Computed values

Crystal  System  Theory  Remark  Result
decomposition of surface-bound CNC(CH3)NCHO to surface-bound CHNC(CH3)NC and oxygen adatom on Ir(111)  -  RPBE//rev-vdW-DF2  not checked against measurements  ΔrE for separately adsorbed species 0.34 eV
a-Al2O3 with an OH site density of 7.2 sites/nm²  reaction O-H* + Si2H6 → O-SiH2(SiH3)* + H2, cell footprint 1.11 nm²  HSE06-D3(BJ)//r²SCAN+rVV10  not checked against measurements; includes a surface proton's move; one patch of a glass that a learned potential made; the slab has a lower form  ΔE_rxn (separated reactants → adsorbed products) -0.46 eV; energy of the separated products relative to the separated reactants -0.36 eV; reaction energy including product desorption, relative to the separated reactants, with the surface annealed -1.15 eV; desorption energy E_des of the gas-phase product 0.10 eV
amorphous SiO2 surface bearing 4.1 OH groups per nm²  reaction O-H* + O-TaCl4* → (O)2TaCl3* + HCl (later ligand exchange; following O-H* + TaCl5 → O-TaCl4* + HCl; the grafted Ta is bonded to one O and one OH of the surface), cell cross-section 1.45 nm² parallel to the surface  RPBE//r²SCAN+rVV10  not checked against measurements; one patch of a glass that a learned potential made  energy of reaction to the separated products 0.09 eV; reaction energy to separated products at the most favorable site found 0.09 eV; reaction energy to the adsorbed products, before desorption 0.23 eV; desorption energy E_des (gaseous product) -0.14 eV
a-HfO2 with an OH site density of 6.7 sites/nm²  reaction Ru(tmm)(CO)3 → Ru(tmm)(CO)2* + CO (Ru(tmm)(CO)3 = tricarbonyl(trimethylenemethane)ruthenium), cell footprint 1.19 nm²  HSE06-D3(BJ)//r²SCAN+rVV10  not checked against measurements; one patch of a glass that a learned potential made  ΔE_rxn (separated reactants → adsorbed products) 0.21 eV; energy of the separated products relative to the separated reactants 0.52 eV; desorption energy E_des of the gas-phase product 0.31 eV
clean Ru(0001)  reaction acetone → C3H5O* + H* (by C-H scission), cell footprint 1.01 nm²  optB88-vdW//r²SCAN+rVV10  not checked against measurements  reaction energy from the separated reactants to the adsorbed products, with the surface annealed -1.48 eV
decomposition of surface-bound AlH2Br to surface-bound AlHBr and hydrogen adatom on W(110)  -  optB88-vdW//rev-vdW-DF2  this method puts whole depositions too far uphill  ΔrE for separately adsorbed species -0.15 eV
Mo(110) with 3.6 O per nm² on its terrace  etch step *MoO + *O → MoO2(g) (the Mo is an adatom, and takes O from the terrace), 1.12 nm² cell  rev-vdW-DF2//r²SCAN+rVV10  not checked against measurements; the open-shell product is less sure  E_rxn to the isolated products 6.11 eV; desorption energy of the product molecule 6.29 eV
CH3CHCH(ads) → CH3CCH(ads) + H(ads) on Si-terminated NbSi2(10-12)  -  RPBE//rev-vdW-DF2  not checked against measurements  ΔrE for separately adsorbed species -0.01 eV
Cu2O(100) model of the Cu native oxide, with 5.6 bridging OH sites per nm²  reaction O-H* + CoCp2 → O-Co(C5H5)* + CpH (CoCp2 = bis(cyclopentadienyl)cobalt), cell footprint 1.43 nm²  optB88-vdW//r²SCAN+rVV10  not checked against measurements  ΔE_rxn (separated reactants → adsorbed products) -0.17 eV
a-Si3N4 slab terminated by NH2 (4.3 nm⁻²) and NH (4.3 nm⁻²)  reaction N-H* + Ti(NMe2)4 → N-Ti(NMe2)3* + HNMe2 (Ti(NMe2)4 = tetrakis(dimethylamido)titanium) at a full inhibitor layer of acetylacetone (enol) (bound by Hacac + NH2* → C5H7O2* + NH3; 3.4 per nm²), less one molecule per cell,, cell footprint 1.16 nm²  HSE06-D3(BJ)//r²SCAN+rVV10  not checked against measurements; its edge-sharing tetrahedra may be unusually reactive; one patch of a glass that a learned potential made; the slab has a lower form  ΔE_rxn (separated reactants → adsorbed products) 1.79 eV; energy of the separated products relative to the separated reactants 0.61 eV
dissociation of SiI3OC(CH3)(CHC(CH3)(O))* into SiI2OC(CH3)(CHC(CH3)(O))* and I* on Ru/Si-terminated RuSi(110) (CsCl structure)  -  r²SCAN+rVV10//rev-vdW-DF2  not checked against measurements; a lower, chelated state may have been missed  ΔrE for separately adsorbed species -2.01 eV
Si0.5Ge0.5(100)-(2×1) with its dimer atoms each bearing one H  etch step (*Si)GeH3 + H(g) → *Si• + GeH4(g) (H• breaking the last Ge-Si back bond, from the Ge side; once the site has reacted with 2 H2), site with one Ge atom initially bonded to three H (1.53, 1.53, 1.54 Å) and one Si (2.39 Å), 1.22 nm² surface cell  HSE06-D3(BJ)//r²SCAN+rVV10 with a CCSD(T) cluster correction  not checked against measurements; one random arrangement of the alloy  reaction energy before product desorption, relative to the separated reactants -1.41 eV